DFT results

chlorine-on-oxygen substitutional defect in InGaZnO₄ (amorphous, 3 K/ps cooling), charge +1, as a chloride ion, with Cl bonded to Zn at 2.45 Å, In at 2.47 Å, Zn at 2.52 Å, In at 2.59 Å / r²SCAN (remark: a learned potential made the glass) / maximum harmonic wavenumber ν̃_max of the defect atoms, host held fixed 325 cm⁻¹ / Bader charge of that Cl -0.64 e
one F atom replacing one O atom in amorphous In-Ga-Zn oxide (In:Ga:Zn atomic ratio 2:1:2), +1 charge state, F as fluoride coordinated to one Zn (2.12 Å) and two In (2.13, 2.20 Å) / r²SCAN (remark: a learned potential made the glass) / maximum harmonic wavenumber ν̃_max of the defect atoms, host held fixed 424 cm⁻¹ / Bader charge of that F -0.79 e
one N atom replacing one O atom in amorphous In-Ga-Zn oxide (In:Ga:Zn atomic ratio 1:3:2), net defect charge -1, nitrogen as nitride, bound to gallium at 1.86 Å and to three zinc atoms at 1.89, 1.93 and 1.94 Å / r²SCAN (remark: a learned potential made the glass) / maximum harmonic wavenumber ν̃_max of the defect atoms, host held fixed 742 cm⁻¹ / Bader charge of that N -1.56 e
interstitial oxygen in amorphous indium zinc oxide (In:Zn = 1:1), charge -2, as an oxide ion, with O bonded to In at 2.17 Å, In at 2.20 Å, In at 2.27 Å, In at 2.36 Å / r²SCAN (remark: a learned potential made the glass) / maximum harmonic wavenumber ν̃_max of the defect atoms, host held fixed 460 cm⁻¹ / Bader charge of that O -1.28 e
one Cl atom replacing one O atom in amorphous In-Ga-Zn oxide (In:Ga:Zn atomic ratio 2:2:1), charge -1, as a chloride ion, with two electrons trapped near it, with Cl bonded to Ga at 2.29 Å, In at 2.67 Å, Ga at 2.70 Å / r²SCAN (remark: a learned potential made the glass; in a larger cell the conduction band may take its electrons) / maximum harmonic wavenumber ν̃_max of the defect atoms, host held fixed 280 cm⁻¹ / Bader charge of that Cl -0.68 e
O-site F in amorphous In-Ga mixed oxide ([In]:[Ga] = 1:1), charge -1, as a fluoride ion, with two electrons trapped near it, with F bonded to Ga at 1.85 Å, In at 2.26 Å / r²SCAN (remark: a learned potential made the glass; in a larger cell the conduction band may take its electrons) / maximum harmonic wavenumber ν̃_max of the defect atoms, host held fixed 478 cm⁻¹ / Bader charge of that F -0.80 e
one added water molecule (whole or as two hydroxyls) in amorphous In-Zn oxide (In:Zn = 2:1), charge 0, as two hydroxyls, with O bonded to Zn at 1.94 Å, In at 2.24 Å, and O bonded to Zn at 2.10 Å, In at 2.21 Å, In at 2.25 Å / r²SCAN (remark: a learned potential made the glass) / maximum harmonic wavenumber ν̃_max of the defect atoms, host held fixed 3543 cm⁻¹ / avg. Bader charge per atom of that O -1.29 e
interstitial F in amorphous In-Ga-Zn oxide (In:Ga:Zn = 2:1:1), charge -1, as a fluoride ion, with F bonded to In at 2.17 Å, Zn at 2.46 Å, In at 2.48 Å, In at 2.56 Å / r²SCAN (remark: a learned potential made the glass) / maximum harmonic wavenumber ν̃_max of the defect atoms, host held fixed 328 cm⁻¹ / Bader charge of that F -0.81 e
Cl on O's site in amorphous In-Ga-Zn oxide (In:Ga:Zn = 1:2:1), charge -1, as a chloride ion, with two electrons trapped near it, with Cl bonded to Zn at 2.34 Å, In at 2.55 Å, In at 2.70 Å, Ga at 2.70 Å / r²SCAN (remark: a learned potential made the glass; in a larger cell the conduction band may take its electrons) / maximum harmonic wavenumber ν̃_max of the defect atoms, host held fixed 294 cm⁻¹ / Bader charge of that Cl -0.69 e
O-site Cl in amorphous In-Zn mixed oxide ([In]:[Zn] = 1:3), charge -1, as a chloride ion, with two electrons trapped near it, with Cl bonded to In at 2.40 Å, In at 2.55 Å / r²SCAN (remark: a learned potential made the glass; in a larger cell the conduction band may take its electrons) / maximum harmonic wavenumber ν̃_max of the defect atoms, host held fixed 319 cm⁻¹ / Bader charge of that Cl -0.61 e
O-site F in amorphous Ga-Zn mixed oxide ([Ga]:[Zn] = 2:1), charge -1, as a fluoride ion, with two electrons trapped near it, with F bonded to Ga at 1.85 Å, Zn at 2.12 Å / r²SCAN (remark: a learned potential made the glass) / maximum harmonic wavenumber ν̃_max of the defect atoms, host held fixed 475 cm⁻¹ / Bader charge of that F -0.80 e
F on O's site in amorphous In-Ga oxide (In:Ga = 2:1), charge -1, as a fluoride ion, with two electrons trapped near it, with F bonded to Ga at 1.98 Å, In at 2.26 Å / r²SCAN (remark: a learned potential made the glass; in a larger cell the conduction band may take its electrons) / maximum harmonic wavenumber ν̃_max of the defect atoms, host held fixed 396 cm⁻¹ / Bader charge of that F -0.81 e
a-In-Ga-Zn-O (In:Ga:Zn = 1:1:4) containing an F_i defect, fluorine incorporated as fluoride, bridging zinc (1.92 Å) and indium (2.11 Å), defect charge -1 / r²SCAN (remark: a learned potential made the glass) / maximum harmonic wavenumber ν̃_max of the defect atoms, host held fixed 446 cm⁻¹ / Bader charge of that F -0.77 e
interstitial O in amorphous Ga-Zn oxide (Ga:Zn = 5:1), charge -2, as an oxide ion, with O bonded to Ga at 1.86 Å, Ga at 1.88 Å, Ga at 1.93 Å / r²SCAN (remark: a learned potential made the glass) / maximum harmonic wavenumber ν̃_max of the defect atoms, host held fixed 676 cm⁻¹ / Bader charge of that O -1.34 e
interstitial chlorine in amorphous gallium zinc oxide (Ga:Zn = 1:1), charge -1, as a chloride ion, with Cl bonded to Zn at 2.26 Å, Zn at 2.38 Å, Ga at 2.67 Å / r²SCAN (remark: a learned potential made the glass) / maximum harmonic wavenumber ν̃_max of the defect atoms, host held fixed 305 cm⁻¹ / Bader charge of that Cl -0.66 e
F_O in a-Ga₂O₃, charge -1, as a fluoride ion, with two electrons trapped near it, with F bonded to Ga at 1.90 Å, Ga at 2.27 Å / r²SCAN (remark: a learned potential made the glass) / maximum harmonic wavenumber ν̃_max of the defect atoms, host held fixed 414 cm⁻¹ / Bader charge of that F -0.81 e
a-In-Ga-Zn-O (In:Ga:Zn = 4:1:1) containing an O_i defect, charge -2, as an oxide ion, with O bonded to Ga at 1.86 Å, In at 2.09 Å, In at 2.10 Å / r²SCAN (remark: a learned potential made the glass) / maximum harmonic wavenumber ν̃_max of the defect atoms, host held fixed 631 cm⁻¹ / Bader charge of that O -1.31 e
a-In-Ga-Zn-O (In:Ga:Zn = 4:2:3) containing an F_i defect, charge -1, as a fluoride ion, with F bonded to In at 2.23 Å, In at 2.25 Å, Zn at 2.49 Å / r²SCAN (remark: a learned potential made the glass) / maximum harmonic wavenumber ν̃_max of the defect atoms, host held fixed 361 cm⁻¹ / Bader charge of that F -0.81 e
interstitial chlorine in amorphous indium zinc oxide (In:Zn = 5:1), charge -1, as a chloride ion, with Cl bonded to In at 2.45 Å, In at 2.56 Å / r²SCAN (remark: a learned potential made the glass) / maximum harmonic wavenumber ν̃_max of the defect atoms, host held fixed 303 cm⁻¹ / Bader charge of that Cl -0.65 e
a-In-Ga-Zn-O (In:Ga:Zn = 2:3:1) containing an F_i defect, charge -1, as a fluoride ion, with F bonded to Ga at 2.06 Å, In at 2.16 Å, Ga at 2.27 Å / r²SCAN (remark: a learned potential made the glass) / maximum harmonic wavenumber ν̃_max of the defect atoms, host held fixed 402 cm⁻¹ / Bader charge of that F -0.81 e
a-In-Ga-Zn-O (In:Ga:Zn = 1:1:2) containing an O_i defect, charge -2, as an oxide ion, with O bonded to Ga at 1.88 Å, Zn at 1.90 Å, Zn at 1.92 Å / r²SCAN (remark: a learned potential made the glass) / maximum harmonic wavenumber ν̃_max of the defect atoms, host held fixed 671 cm⁻¹ / Bader charge of that O -1.28 e
one added water molecule (whole or as two hydroxyls) in amorphous In-Zn oxide (In:Zn = 1:5), charge 0, as two hydroxyls, with O bonded to Zn at 1.97 Å, Zn at 2.07 Å, Zn at 2.10 Å, and O bonded to Zn at 1.94 Å, Zn at 2.01 Å, In at 2.21 Å / r²SCAN (remark: a learned potential made the glass) / maximum harmonic wavenumber ν̃_max of the defect atoms, host held fixed 3270 cm⁻¹ / avg. Bader charge per atom of that O -1.29 e
one added water molecule (whole or as two hydroxyls) in amorphous In-Ga-Zn oxide (In:Ga:Zn = 3:1:1), charge 0, as two hydroxyls, with O bonded to In at 2.18 Å, In at 2.25 Å, In at 2.27 Å, and O bonded to In at 2.20 Å, In at 2.21 Å / r²SCAN (remark: a learned potential made the glass) / maximum harmonic wavenumber ν̃_max of the defect atoms, host held fixed 3748 cm⁻¹ / avg. Bader charge per atom of that O -1.25 e
O-site F in amorphous In-Ga mixed oxide ([In]:[Ga] = 1:5), Q = +1, fluoride ion, CN = 3, r(Ga–F) = 1.89/1.93/2.32 Å / r²SCAN (remark: a learned potential made the glass) / maximum harmonic wavenumber ν̃_max of the defect atoms, host held fixed 493 cm⁻¹ / Bader charge of that F -0.78 e
O-site F in amorphous In-Ga mixed oxide ([In]:[Ga] = 3:1), charge -1, as a fluoride ion, with two electrons trapped near it, with F bonded to Ga at 1.85 Å, In at 2.15 Å / r²SCAN (remark: a learned potential made the glass; in a larger cell the conduction band may take its electrons) / maximum harmonic wavenumber ν̃_max of the defect atoms, host held fixed 500 cm⁻¹ / Bader charge of that F -0.79 e
a-In-Ga-Zn-O (In:Ga:Zn = 1:4:1) containing an O_i defect, charge -2, as an oxide ion, with O bonded to In at 2.12 Å, In at 2.15 Å, In at 2.21 Å / r²SCAN (remark: a learned potential made the glass) / maximum harmonic wavenumber ν̃_max of the defect atoms, host held fixed 516 cm⁻¹ / Bader charge of that O -1.31 e
a-In-Ga-Zn-O (In:Ga:Zn = 5:1:3) containing an Cl_i defect, charge -1, as a chloride ion, with Cl bonded to In at 2.71 Å, In at 2.76 Å, In at 2.85 Å / r²SCAN (remark: a learned potential made the glass) / maximum harmonic wavenumber ν̃_max of the defect atoms, host held fixed 238 cm⁻¹ / Bader charge of that Cl -0.71 e
F on O's site in amorphous In-Ga oxide (In:Ga = 1:2), charge +1, as a fluoride ion, with F bonded to Ga at 1.83 Å / r²SCAN (remark: a learned potential made the glass) / maximum harmonic wavenumber ν̃_max of the defect atoms, host held fixed 477 cm⁻¹ / Bader charge of that F -0.78 e
interstitial F in amorphous In-Ga-Zn oxide (In:Ga:Zn = 3:2:1), charge -1, as a fluoride ion, with F bonded to Ga at 1.93 Å, In at 2.29 Å, In at 2.58 Å / r²SCAN (remark: a learned potential made the glass) / maximum harmonic wavenumber ν̃_max of the defect atoms, host held fixed 422 cm⁻¹ / Bader charge of that F -0.80 e
a-In-Ga-Zn-O (In:Ga:Zn = 2:1:3) containing an F_i defect, fluorine incorporated as fluoride, bridging gallium (1.86 Å) and indium (2.23 Å), defect charge -1 / r²SCAN (remark: a learned potential made the glass) / maximum harmonic wavenumber ν̃_max of the defect atoms, host held fixed 488 cm⁻¹ / Bader charge of that F -0.80 e
a-In-Ga-Zn-O (In:Ga:Zn = 5:1:6) containing an F_i defect, Q = -1, fluoride ion, CN = 3, r(Zn–F) = 1.95/2.05/2.12 Å / r²SCAN (remark: a learned potential made the glass) / maximum harmonic wavenumber ν̃_max of the defect atoms, host held fixed 389 cm⁻¹ / Bader charge of that F -0.80 e